Calculated properties

PBEsol predicts that cubic H1 O2 Tl1 in No. 205 has a density of 9.347 g/cm³, a mean distance to the nearest neighbour of 1.482 Å, a lattice constant a of 5.525 Å and a mean distance from the Tl site to its 6 nearest neighbours of 2.288 Å. PBE predicts that vanadium(IV) oxide(R) has a density of 4.618 g/cm³, a mean distance to the nearest neighbour of 1.923 Å, a lattice constant a of 4.584 Å, a lattice constant c of 2.839 Å and a mean distance from the V site to its 6 nearest neighbours of 1.930 Å. Measurements on it find a density of 4.65 g/cm³ (tetragonal, theoretical density) and a = 4.54 Å (rutile, X-ray diffraction). PBE gives monoclinic Ge1 O6 Si2 in No. 5 a density of 3.038 g/cm³, a mean distance to the nearest neighbour of 1.645 Å, a lattice constant a of 8.807 Å, a lattice constant b of 5.005 Å, a lattice constant c of 5.576 Å and a β of the conventional cell of 90.69 °. PBEsol gives trigonal ordered GaP₀.₅As₀.₅ in No. 156 a density of 4.774 g/cm³, a mean distance to the nearest neighbour of 2.382 Å, a lattice constant a of 3.909 Å, a lattice constant c of 6.448 Å and a mean distance from the Ga site to its 4 nearest neighbours of 2.402 Å.